DFT results

According to DFT-r2SCAN, In2Au (P21/m) (remark: elastically unstable) has a second-order elastic constant C11 of 80.8 GPa, a second-order elastic constant C12 of 46.7 GPa, a second-order elastic constant C13 of 54.5 GPa, a second-order elastic constant C22 of 66.2 GPa, a second-order elastic constant C23 of 58.0 GPa and a second-order elastic constant C33 of 104 GPa.

At the r²SCAN+rVV10 level, C10H22Br2N4O2 (P-1) shows a second-order elastic constant C24 of -1.8 GPa, a second-order elastic constant C25 of 5.8 GPa, a second-order elastic constant C26 of -0.2 GPa, a second-order elastic constant C34 of 2.3 GPa, a second-order elastic constant C35 of -0.9 GPa and a second-order elastic constant C36 of 3.0 GPa.